[HSE] F4HgRb2 (P4/mmm): magnetization M = 0.00 μB/atom
[vdW-DF3-opt2] YOCl (yttrium oxide chloride) (R-3m): density = 4.08 g cm⁻³, decomposition energy ΔEd (compound minus competing phases) = -110 meV per atom
[GGA-PBE] Li5Tl2 (R-3m): magnetization M = 0.00 μB/atom
[GGA-PBE] Ru2Si2Tb (I4/mmm): density = 8.25 g cm⁻³, decomposition energy ΔEd (compound minus competing phases) = -153 meV per atom, Fermi-level density of states = 0.48 per eV per atom
[r2SCAN+U] BCoMgO4 (Imma): formation energy per atom = -2.09 eV atom⁻¹
[HSE] PtSnTe (P213): calculated minimum vertical gap between the valence and conduction bands = 0.53 eV
[HSE] BrIrSe (P21/m): calculated minimum vertical gap between the valence and conduction bands = 1.91 eV
[r²SCAN] AuFe2Mn (P4mm): density = 10.71 g cm⁻³, decomposition energy ΔEd (compound minus competing phases) = 159 meV per atom, cohesive energy = 4.01 eV atom⁻¹, Fermi-level density of states = 0.49 per eV per atom
[r²SCAN] Nb3Si4Zr2 (Pnma): atomic volume = 16.7 Å³ per atom
[r²SCAN] Be2Os2V3 (Cmm2): atomic volume = 12.2 Å³ per atom
[r2SCAN+D4] YBr (yttrium monobromide) (P21/m): maximum on-site magnetic moment = 0.23 Bohr magnetons, volume magnetization μ0M = 0.00 T, magnitude of the spin polarization at the Fermi level = 0.0 %, energy advantage of parallel spin alignment over the best alternative arrangement = -1 meV per magnetic atom
[r²SCAN] ordered CoGe0.25Si0.75 (R3): density = 7.49 g cm⁻³, decomposition energy ΔEd (compound minus competing phases) = 42 meV per atom, cohesive energy = 4.94 eV atom⁻¹, Fermi-level density of states = 0.17 per eV per atom